Simulation summary

Formula & Symmetry & Case & Functional & Remark & Result \\
\hline
Ti$_3$Sn & No. 139 & - & r2SCAN-L & doubtful: it includes the strain energy of another functional's geometry & E$_f$ -0.27 eV per atom \\
Co$_3$RuNi$_2$Ga$_6$ & No. 107 & - & PET-OMat-S (machine-learned potential) & - & Θ$_D$ (elastic) 365.4 K \\
SrNiH6 & R-3m & (11-20) surface, 7.0 Å film & HSE & - & CBM depth below vacuum 3.13 eV \\
Sr$_5$CaSn$_{10}$ & No. 38 & - & LDA & doubtful: it includes the strain energy of another functional's geometry & E$_f$ -0.63 eV per atom \\
post-perovskite MgGeO$_3$ & - & Ru atom occupying a Ge lattice site (Ru$_\text{Ge}$), on 1 of 6 sublattice sites & r2SCAN+rVV10 & - & total spin magnetic moment of the cell 2 μB \\
(110) YScAgCu surface & No. 216 & 7.2 Å thin film & GGA-PBEsol & - & surface formation energy 1.24 J/m2 \\
(010) Zr$_2$Ti$_3$N$_5$ surface & No. 71 & 8.8 Å thin film & HSE & doubtful: it includes the strain energy of another functional's geometry & surface formation energy 1.46 J/m2 \\
ScTe$_4$ & No. 124 & - & r²SCAN & - & E$_f$ -0.66 eV per atom \\
KBaHgSb & F-43m & (110) surface, 8.7 Å film & r²SCAN & - & CBM depth below vacuum 2.42 eV \\
NiCu2Al2 & Cm & (010) surface, 5.3 Å film & GGA-PBEsol & - & work function Φ 4.47 eV \\
Ti3Mo2Pt & Cmmm & (010) surface, 6.6 Å film & MS-PBEl & - & work function Φ 4.24 eV \\
HfNbCS & No. 187 & - & PET-OMat-S (machine-learned potential) & - & E$_f$ -1.10 eV per atom \\
Sc$_2$IrPd$_3$Si$_4$ & No. 21 & In atom occupying a Pd lattice site (In$_\text{Pd}$) (4-fold site), on 1 of 9 sublattice sites & r²SCAN & - & average DOS within approximately ±0.4 eV of the Fermi level 0.413 states/eV per atom \\
HfZrTi2As2 & Cmcm & - & SCAN+rVV10 & - & volume 17.2 Å³ per atom \\
Ta$_5$Cr & No. 12 & - & MACE-MPA-0 (machine-learned potential) & - & volume 17.1 Å³ per atom \\
(110) Ti$_2$NbRh$_3$ surface & No. 123 & 6.2 Å thin film & r²SCAN & - & work function Φ 4.27 eV \\
CaLa$_3$Te$_4$ & No. 65 & neutral Ca antisite on the La site (Ca$_\text{La}$) (site 1 of 2), 32 atoms per supercell & r²SCAN & - & average DOS within approximately ±0.4 eV of the Fermi level 0.532 states/eV per atom \\
CaPt$_5$Sb & No. 2 & neutral vacant Ca site (Va$_\text{Ca}$) (18-fold site), 42-site supercell, all Δμ = 0 relative to the elemental phases & r²SCAN & - & E$_{form}$ 4.32 eV \\
Hf$_4$AlP & No. 124 & Y atom occupying a Hf lattice site (Y$_\text{Hf}$), on 1 of 16 sublattice sites & HSE & - & average DOS within approximately ±0.4 eV of the Fermi level 0.483 states/eV per atom \\
BeZn2Se2Te & P3m1 & - & r²SCAN & - & a 4.006 Å; c lattice constant 9.789 Å \\
Hf$_2$ZrS$_4$Se$_2$ & No. 156 & Te atom occupying a Se lattice site (Te$_\text{Se}$) (next to 3 Hf), on 1 of 8 sublattice sites & evGW@r2SCAN & - & computed largest gap near E$_F$ 1.154 eV; computed occupied-unoccupied gap 1.154 eV \\
B2 TiRu & Pm-3m & Gd substituting for Ti, 1 in 16 & PBEsol+DMFT & - & largest persistent d-electron local moment in the paramagnet 0.052 μB; largest instantaneous d-shell moment m$_{inst}$ 1.558 μB \\
AgNCO & P21/m & - & HSE06+D3(BJ) & - & computed largest gap near E$_F$ 4.475 eV; computed occupied-unoccupied gap 4.475 eV \\
PdAl$_5$ & No. 140 & neutral vacant Pd site (Va$_\text{Pd}$), 48-atom cell, Al-rich growth conditions & r²SCAN & - & E$_{form}$ 1.45 eV \\
(111) Rb$_2$MnI$_6$ surface & No. 225 & 19.2 Å thin film & mTASK & - & largest atomic spin magnetic moment 4.014 μB \\
(11$\bar{2}$0) KIrS$_2$ surface & No. 160 & 12.9 Å thin film & HISS+SOC & - & computed lowest direct band-gap energy E$_{dir}$ 1.780 eV \\
Cs$_2$IrF$_6$ & No. 225 & neutral vacant Cs site (Va$_\text{Cs}$), 36-site supercell, all Δμ = 0 relative to the elemental phases & r2SCAN+D3(BJ) & doubtful: it includes the strain energy of another functional's geometry & E$_{form}$ 4.60 eV \\
In6SeS & P2/m & - & r2SCAN+rVV10 & - & average DOS within approximately ±0.4 eV of the Fermi level 0.354 states/eV per atom \\
Sc$_8$C$_4$S$_2$TeSe & No. 44 & - & HSE & - & E$_f$ -1.36 eV per atom \\
(100) ScIn$_2$AlN$_4$ surface & No. 82 & 4.8 Å thin film & r2SCAN+D3(BJ) & - & surface formation energy 2.36 J/m2 \\
(101) SrAl$_2$Te$_4$ surface & No. 125 & 7.7 Å thin film & LDA & doubtful: it includes the strain energy of another functional's geometry & surface formation energy 0.61 J/m2 \\
In$_4$AlP$_4$As & No. 44 & Sn atom occupying an In lattice site (Sn$_\text{In}$) (site 3 of 4), on 1 of 12 sublattice sites & r2SCAN+D3(BJ)-ATM & - & substitutional energy 1.58 eV \\